hydrogen-passivated Si(100)-2×1 surface with a single H on every dimer atom, surface Si atom (bonded to H and 2 Si, and to Ni of the adsorbate; 0.3 Å above the adsorbate-free surface's top heavy atom) beside the adsorbed product of the step Si-H* + NiCp2 → Si-Ni(C5H5)* + CpH, at a coverage of 0.85/nm²; PBEsol ΔSCF on r2SCAN+rVV10 geometries (remark: its lab check passed, but had no case like this; the product may have lower forms); EB(Si 2p3/2) (adsorbate-free surface E_vac = 0, calibrated to one experimental line) 104.29 eV; Si 2p3/2 CLS relative to the substrate component 0.30 eV